formula, case, theory, remark, result
a Si vacancy near the interface of SiO2 on the polar faces of 4H-SiC, "1.3 Å into the 4H-SiC from interface 2, the C face, (000-1), of 4H-SiC against SiO2, at a site bonded to 4 C, Fermi level at the VBM of 4H-SiC, against Si", DFT-r2SCAN, one site in one model; the defect moves or rebonds away from this site; not checked against measurements, defect formation energy in charge state +2 0.78 eV; defect formation energy in charge state +1 1.58 eV; defect formation energy in charge state 0 3.84 eV; defect formation energy in charge state -1 5.82 eV; defect formation energy in charge state -2 8.96 eV
CH3C(O)2CHC(CH2)O adsorbed on the Ru (10-15) facet, -, optB88-vdW//rev-vdW-DF2, the same calculation in rev-vdW-DF2 missed its lab check, "formation energy E_f with respect to gaseous CH4, H2O and H2 2.89 eV"
CH2OH on Hf/N-terminated HfN(100), -, RPBE//rev-vdW-DF2, the same calculation in rev-vdW-DF2 missed its lab check; the program warned about an electronic state, "formation energy E_f with respect to gaseous CH4, H2O and H2 1.11 eV"
substitutional fluorine impurity (F_O) in amorphous InGaZnO4 prepared by melt quenching at 3 K/ps, "at an O site originally bonded to Zn at 2.02 Å, In at 2.07 Å, Zn at 2.10 Å, In at 2.12 Å, Fermi level at the conduction band minimum, against ½F2 and ½O2", HSE06 (relaxed in HSE06), "a learned potential made the glass; not checked against measurements; one site in one model; the ion has left its site, so it's more like an interstitial near a neutral vacancy", formation energy in charge state -1 0.46 eV
Co(iPr-amd) adsorbed on Co(0001), "iPr-amd: N,N'-diisopropylacetamidinate", rev-vdW-DF2, this method missed its lab check, "formation energy (reference phases: Co(s), CH4(g), NH3(g), H2(g)) 6.31 eV"
SiCl adsorbed on Ni/Si-terminated NiSi(111), -, optB88-vdW//rev-vdW-DF2, the same calculation in rev-vdW-DF2 missed its lab check, "formation energy E_f with respect to gaseous SiH4, HCl and H2 -1.77 eV"
self-trapped holes (a peroxide at charge +2) in amorphous In-Zn oxide (In:Zn = 5:1), "on atoms within a few Å of an O site at the top of the valence band, originally bonded to Zn at 1.87 Å, Zn at 1.88 Å, In at 2.07 Å, Fermi level at the conduction band minimum, against the perfect film", DD-PBE0, "a learned potential made the glass; not checked against measurements, and a related check on crystals missed; a single hole may be bound too weakly; one site in one model", formation energy in charge state +1 1.61 eV
SiOH adsorbed on the Mo (110) facet, -, optB88-vdW//rev-vdW-DF2, the same calculation in rev-vdW-DF2 missed its lab check, "formation energy E_f with respect to gaseous H2O, SiH4 and H2 -2.22 eV"